We ran DFT-HSE06 on LiZnBiF₆ (space group No. 143) and found that its calculated Eg^dir is 6.731 eV and its hole conductivity effective mass (directional harmonic mean) is 2.288 m_0.
When PbSi₃CGe₃ (space group No. 38) is calculated with HSE12s, the volume per atom is 19.0 Å³ per atom.
We ran DFT-PBEsol on NaGeP (space group R3m) and found that its min. optical phonon freq. at Γ (imag. as negative) is 104.5 cm^-1, its ⟨ε∞⟩ is 10.63 and its isotropically averaged refractive index n(λ → ∞) is 3.261.
When LiKSSe₄ (space group No. 82) is calculated with DFT-r2SCAN, the calculated Eg^dir is 1.161 eV.
When CoAlSi (space group No. 11) is calculated with optB86b-vdW, the heat of formation is -0.45 eV/atom.
When ordered ZnSn₀.₂₅Ge₀.₇₅N₂ (space group No. 1) is calculated with PET-MAD-S 1.6 (machine-learned potential), the B0 is 170 GPa.
When ZrRh₃ (space group No. 221) (using the TiRh₃ cell parameters) is calculated with DFT-r2SCAN, the avg. NN distance rNN is 2.702 Å and the average distance from the Zr site to its 12 nearest neighbors is 2.702 Å.
We ran SevenNet-0 (machine-learned potential) on Lu2TaBiO8 (space group C2) and found that its volume per atom is 12.6 Å³ per atom.
We ran DFT-PBEsol on K₃F₂Cl (space group No. 71) and found that its static relative permittivity is 6.7.
We ran DFT-PBEsol on CoNi2Fe3 (space group C2/m) and found that its density ρ is 8.839 g/cm^3, its avg. NN distance rNN is 2.464 Å, its unit-cell edge length a is 7.770 Å, its lattice parameter b is 3.531 Å, its unit-cell parameter c is 4.940 Å and its interaxial angle β in the conventional cell is 107.6 degrees.
We ran r²SCAN+rVV10 on NbWS₂Te₂ (space group No. 156) and found that its unit-cell edge length a is 3.430 Å, its unit-cell parameter c is 13.30 Å, its density ρ is 7.303 g/cm^3 and its avg. NN distance rNN is 2.552 Å.
We ran DFT-r2SCAN on LiTaIrAl (space group F-43m) (+4.5% biaxial strain in the (001) plane, other dimensions held) and found that its static relative permittivity is 37.1.
When K₂TlTaSe₄ (space group No. 121) (under biaxial strain of -3.6% in the (001) plane, other dimensions fixed) is calculated with DFT-r2SCAN, the static relative permittivity is 12.4.
When MgHg2Te3 (space group Imm2) (at 2 GPa) is calculated with DFT-HSE06 (remark: without LO-TO splitting), the highest phonon wavenumber at q = 0 (without LO–TO splitting) is 264 cm^-1.
We ran DFT-r2SCAN on Sc₃S₂ (space group No. 166) (under uniaxial strain of +2.4% in the [0001] direction) and found that its unit-cell edge length a is 3.569 Å, its unit-cell parameter c is 26.92 Å, its density ρ is 3.338 g/cm^3, its avg. NN distance rNN is 2.600 Å, its d_min(S–first shell) is 2.591 Å and its maximum first-shell bond length around sulfur is 2.615 Å.
We ran DFT-r2SCAN on W₂IrNi (space group No. 25) (under uniaxial strain of +1.5% in the [100] direction) and found that its maximum first-shell bond length around tungsten is 2.813 Å and its strain averaged over the two transverse directions is -0.381 %.